First-principles data

PBEsol ΔSCF on r²SCAN geometries run on rutile TiO2 [P42/mnm], Au on Ti's site, charge +1, atom: Au with 6 O at 1.98 to 2.00 Å, part of the defect (remark: such values missed their lab check, which had only other elements; the frozen core may make Au's shifts too large; less sure, as charge may have moved towards the hole) finished: Au 4f XPS chemical shift vs. Au on the Ti site (q = -3) = 5.06 eV